Simulation summary

1. hexagonal PtSn, (10-10) facet, Sn termination above 2 Pt: r2SCAN meta-GGA outer atoms move out from slab middle (Sn) -0.17 Å
2. Cd3ZnS4 (P-43m), Li substitutional on Zn: r2SCAN with HSE06 band edges transition level above valence band (+1/0) 0.21 eV, transition level below conduction band (+1/0) 2.12 eV, transition level above valence band (0/-1) 0.24 eV, transition level below conduction band (0/-1) 2.09 eV
3. GaAlO3 (Pna2_1), O vacancy defect, crystallographic site 4a located at 0.15, 0.83, 0.82: r2SCAN with HSE06 band edges (remark: further charges may be stable) unpaired electrons (charge +2) 0.00, unpaired electrons (charge +1) 1, unpaired electrons (charge 0) 0.00
4. MnSb2O4 (P4_2/mbc), (110) facet, O termination above Sb and O, from the bulk band edges: HSE06 hybrid DFT ionization potential 6.29 eV